## SiGe (F-43m) with Pb on 6.25% of the Ge sites (1.5×10²¹ cm⁻³), ordered alloy, periodic array of neutral dopants, at the undoped r2SCAN lattice, no spin-orbit coupling
LAK on r²SCAN geometries results
remark: not checked against measurements
host-band free-carrier count per dopant: 0.00

## Ca-substituted m-phase HfO2 (P21/c) with a Ca cation fraction of 3.12% and a compensating O-vacancy fraction of 1.56%, clamped to the polar phase's (001) plane at +2% biaxial strain, in its own lowest orientation, one quasi-random Hf31CaO63 cell
DFT-LDA results
remark: not checked against measurements
mean static relative permittivity at constant strain: 17.1
static relative permittivity perpendicular to the film, strain fixed, long and twofold axes in-plane: 19.4
one third of the trace of the optical dielectric tensor: 4.90
lowest principal static dielectric constant at constant strain: 14.4
second-largest principal static permittivity at constant strain: 17.4
largest eigenvalue of the static dielectric tensor at fixed strain: 19.5

## *CHCHCCHO → *CHCHCCO + *H over Ru(10-15)
harmonic transition-state theory on r²SCAN+rVV10//rev-vdW-DF2 results
remark: the same calculation in rev-vdW-DF2 missed its lab check on barriers
log10(kf/s⁻¹) at 200 °C: 7.2
log10(kf/s⁻¹) at 300 °C: 8.3
log10(kf/s⁻¹) at 400 °C: 9.1
log10 of the site-normalized backward rate constant in s⁻¹ at unit coverages, 300 °C: 5.8

## clean TiN(100), reaction [C2H3O2]* + MoF6 → F* + [C2H3O2]MoF5* at a full inhibitor layer of acetic acid (bound by AcOH → C2H3O2* + ½ H2; 5.6 per nm²), less one molecule per cell,, 1.78 nm² cell, gas at 10 Pa
transition-state theory on optB88-vdW//r²SCAN+rVV10 results
remark: not checked against measurements; other bonds change too; with estimated vibrations
log10 of the back-reaction rate constant in s⁻¹ at 400 °C: 11.0

## HF-mediated Si–N bond breaking with H3O⁺ participation in the Si(NH2)F2-NHSiH3 cluster model of SiN_x in aqueous media, 3 further explicit waters, etchant at 1 mol/L, its parts already together, an alternative to the lowest path found, associative path
PBE0-D3(BJ)/SMD//B3LYP-D4 results
remark: this method missed its lab check; ωB97M-V's Si-N barriers are far below those from measured etch rates
largest free energy barrier at 25 °C measured from the reactants or any preceding minimum: 47.6 kJ/mol

## aqueous reaction H2O2 + H16GeSi9 (SMILES [SiH2]1[SiH]2[SiH2][SiH]3[SiH2][SiH]1[SiH2][SiH]([SiH2]2)[GeH2]3) → H2O + H16GeOSi9 (SMILES [O]1[GeH2][SiH]2[SiH2][SiH]3[SiH2][SiH]1[SiH2][SiH]([SiH2]3)[SiH2]2), undissociated molecules at 1 mol/L in pure water, no explicit solvent
r²SCAN-D4/SMD//B3LYP-D4 results
remark: checked against only a few measurements
free-energy change ΔG from reactants to products at 25 °C: -383.9 kJ/mol

## O at the Σ13(510)[001] symmetric tilt GB in bcc Mo, 1.32 solute atoms per nm²
r2SCAN meta-GGA results
remark: this method missed its lab check
strongest-binding-site segregation energy, relative to the most stable site in bulk Mo (negative if bound): -2.62 eV

## (101) face of alpha-cristobalite SiO2 carrying 4.9 hydroxyls per square nanometre as single silanols, O atom (in H3O3Si; bonded to H and O; accepting an H bond from O, donating an H bond to O) of the adsorbed product of the step O-SiH3* + O3 → O-SiH2(OOOH)* (earlier: SiH3(NiPr2) binds at O-H and loses NiPr2 as HNiPr2), coverage 0.61 per nm²
r²SCAN ΔSCF on r²SCAN+rVV10 geometries results
remark: not checked against measurements; the product may have lower forms; less sure, as electrons probably drifted into a level that the hole pulls down
O 1s core-level shift (CLS) from O bonded to O in the free O3 molecule: -2.09 eV
O 1s final-state shift with respect to O bound to O in gas-phase O3: -1.21 eV

## (100) HfF4, reaction Hf* + 4 F* + 4 Hacac(g) → Hf vacancy + Hf(acac)4(g) + 4 HF(g) at a top Hf atom (originally bonded to 6 F), 1.52 nm² cell
RPBE//r²SCAN+rVV10 results
remark: r2SCAN+rVV10 missed its lab check on which materials etch
ΔE_rxn per atom removed (overall reaction): 2.69 eV

## bare cubic TaN(100), distorted, surface Ta atom (bonded to 5 N, and to C of the adsorbate; 0.6 Å below the adsorbate-free surface's top heavy atom) beside reacted hexafluorobutadiene (split into C4F2 (on N and Ta) and 4 × F (on Ta)), coverage 0.65 per nm²
r²SCAN on r²SCAN+rVV10 geometries results
remark: the thin slab distorts; the surface is metastable, as it has a lower form; other products may be lower
ground-state QTAIM charge of Ta: 1.87 e
Ta Bader charge (core-hole state, incl. hole charge): 1.36 e

## one adsorbed Ir atom on an Rh(111) substrate
transition-state theory on RPBE with PBEsol's prefactor results
remark: the same calculation in r2SCAN+rVV10 missed its lab check on barriers; functionals disagree on its spin
adatom hop rate per path along the easy diffusion direction at 25 °C: 7.5e+08 s⁻¹
adatom hop rate per path along the easy diffusion direction at 100 °C: 3.7e+09 s⁻¹
adatom hop rate per path along the easy diffusion direction at 250 °C: 2.3e+10 s⁻¹
adatom hop rate per path along the easy diffusion direction at 400 °C: 6.2e+10 s⁻¹

## Ga2O3 with an amorphous structure, O atom (bonded to 4 Ga; 3.69 Å from the defect) at an O vacancy holding two H (charge +2; as one H on metal and a hydroxyl; the missing O was bonded to 3 Ga; nearest metals Ga at 1.8 Å, Ga at 1.8 Å, Ga at 2.6 Å, Ga at 3.1 Å and Ga at 3.5 Å)
r2SCAN meta-GGA results
remark: such values missed their lab check; a learned potential made the glass
oxygen-17 quadrupolar coupling C_Q: -4.17 MHz
η (EFG): 0.56